First-principles data

wurtzite GaN with Sr on 8.33% of the cation sites and Zr on 8.33% of the cation sites, stress-free, one quasi-random Ga40Sr4Zr4N48 cell by r2SCAN+rVV10 => calculated density 5.895 g/cm^3, effective polar optical phonon frequency in the plane normal to c 505 cm-1, effective IR-active phonon frequency for E ∥ c 464 cm-1
solid Na3(C7H18NSi)3 (C7H18NSi has SMILES CC(C)(C)[N-][Si](C)(C)C), P-1 molecular crystal, primitive cell of 2 formula units, disorder represented by an ordered model by rev-vdW-DF2 => crystal density 1.068 g/cm^3
cubic Rh (Fm-3m, #225), Ta randomly substituted for Rh, N_defects/N_sites = 5.8/100 by PBEsol => theoretical density 13.1 g/cm^3, (V − V_perfect)/V_perfect at equal number of lattice sites (uncertainty ≥ 0.5 pp) 1.5 %
wurtzite Zn0.67Mg0.33O with Ca on 16.7% of the cation sites, stress-free, one quasi-random Zn24Mg16Ca8O48 cell by r2SCAN+rVV10 => calculated density 4.234 g/cm^3, effective polar optical phonon frequency in the plane normal to c 432 cm-1, effective IR-active phonon frequency for E ∥ c 371 cm-1
tetragonal (P42/nmc) Hf0.5Zr0.5O2 with uncompensated O vacancies on 3.12% of the O sites, epitaxial constraint: polar phase (001), biaxial strain -2%, orientation of lowest energy for this phase, 1 SQS, Hf16Zr16O62 by r2SCAN+rVV10 => calculated density 8.347 g/cm^3, effective infrared-active mode frequency 183 cm-1
P21/c Hf0.5Zr0.5O2 with 6.25% of the cations replaced by Si and 6.25% by Ce, stress-free, Hf14Zr14Si2Ce2O64 SQS supercell, one configuration by r2SCAN+rVV10 (remark: the monoclinic phase is strongly distorted) => calculated density 7.609 g/cm^3, effective infrared-active mode frequency 338 cm-1
orthorhombic Co2Si (Pnma, #62), oxygen atoms inserted at random interstitial positions, concentration of 12.0 per 100 lattice sites, magnetic moments initialized parallel by PBEsol => theoretical density 7.38 g/cm^3, (V − V_perfect)/V_perfect at equal number of lattice sites (uncertainty ≥ 0.5 pp) 10.7 %
hexagonal Sc2Al (P63/mmc, #194), Sc randomly substituted for Al, concentration 18% on the aluminum sublattice, 5.9 per 100 sites overall by PBEsol => theoretical density 3.14 g/cm^3, (V − V_perfect)/V_perfect at equal number of lattice sites (uncertainty ≥ 0.5 pp) 2.4 %
solid Ga2(C5H12N3)2(NMe2)4 (C5H12N3 has SMILES CN(C)C(=[N-])N(C)C), disordered molecular solid treated as ordered, P-1 symmetry, primitive cell of 2 formula units, packing assumed from the corresponding aluminum compound by rev-vdW-DF2 => crystal density 1.360 g/cm^3
solid Ho(C5H4SiMe3)3 (C5H4SiMe3 has SMILES C[Si](C)(C)c1cc[cH-]c1), molecular crystal, space group Pbca, 8 formula units per primitive cell by rev-vdW-DF2 => crystal density 1.495 g/cm^3, minimum lattice parameter, min(a, b, c) 8.129 angstrom, median of the three unit-cell edge lengths 22.008 angstrom, greatest of the three unit-cell edge lengths 28.640 angstrom
TaN (Fm-3m), randomly placed Cl atoms on N sites, 12.0 per 100 lattice sites, or 24% of the N sites by PBEsol (remark: the perfect host distorts too; the lattice partly rebuilt itself on relaxing; a cell changed shape, which a film might not allow; not fully relaxed) => theoretical density 12.8 g/cm^3, (V − V_perfect)/V_perfect at equal number of lattice sites (uncertainty ≥ 0.5 pp) 23.5 %
solid Mg2(C9H20NSi)4 (C9H20NSi has SMILES C[Si](C)(C)[N-]C1CCCCC1), molecular crystal, space group P-1, 1 formula unit per primitive cell by rev-vdW-DF2 => crystal density 1.122 g/cm^3, lowest Γ-point optical phonon wavenumber 32 cm-1
monoclinic (P21/c) HfO2 with Ca on 3.12% of the cation sites and Mo on 3.12% of the cation sites, stress-free, one quasi-random Hf30CaMoO64 cell by r2SCAN+rVV10 => calculated density 9.867 g/cm^3, effective infrared-active mode frequency 340 cm-1
polar orthorhombic (Pca21) ZrO2 with Ca on 6.25% of the cation sites and Mo on 6.25% of the cation sites, stress-free, one quasi-random Zr28Ca2Mo2O64 cell by r2SCAN+rVV10 => calculated density 5.869 g/cm^3, effective infrared-active mode frequency 286 cm-1
cubic NiAl (Pm-3m, #221), Ar randomly substituted for Al, concentration 12% on the aluminum sublattice, 6.1 per 100 sites overall by PBEsol (remark: the lattice partly rebuilt itself on relaxing; a cell changed shape, which a film might not allow) => theoretical density 5.58 g/cm^3, (V − V_perfect)/V_perfect at equal number of lattice sites (uncertainty ≥ 0.5 pp) 11.4 %
wurtzite-type ZnO containing Ge at 2.08% of cation sites and charge-balancing cation vacancies at 2.08% of cation sites, stress-free, Zn46GeO48 SQS supercell, one configuration by r2SCAN+rVV10 => calculated density 5.685 g/cm^3, effective polar optical phonon frequency in the plane normal to c 391 cm-1, effective IR-active phonon frequency for E ∥ c 366 cm-1
tetragonal (P42/nmc) HfO2 with La on 3.12% of the cation sites and P on 3.12% of the cation sites, stress-free, one quasi-random Hf30LaPO64 cell by r2SCAN+rVV10 (remark: the tetragonal cell is distorted, and is tetragonal only on average) => calculated density 10.173 g/cm^3, effective infrared-active mode frequency 207 cm-1
cubic RuAl (Pm-3m, #221), Hf randomly substituted for Al, concentration 24% on the aluminum sublattice, 11.8 per 100 sites overall by PBEsol => theoretical density 9.71 g/cm^3, (V − V_perfect)/V_perfect at equal number of lattice sites (uncertainty ≥ 0.5 pp) 6.2 %
monoclinic (P21/c) HfO2 with C on 1.56% of the anion sites and compensating vacancies on 1.56% of the O sites, stress-free, Hf32CO62 cell by r2SCAN+rVV10 => calculated density 10.121 g/cm^3, effective infrared-active mode frequency 348 cm-1
P21/c ZrO2 with 3.12% of the cations replaced by Si and 3.12% by Ce, stress-free, Zr30SiCeO64 SQS supercell, one configuration by r2SCAN+rVV10 => calculated density 5.757 g/cm^3, effective infrared-active mode frequency 349 cm-1
Sn-doped t-ZrO2 (P42/nmc, 6.25% Sn on cation sites), epitaxial constraint: polar phase (001), biaxial strain -2%, orientation of lowest energy for this phase, 1 SQS, Zr30Sn2O64 by r2SCAN+rVV10 => calculated density 6.181 g/cm^3, effective infrared-active mode frequency 201 cm-1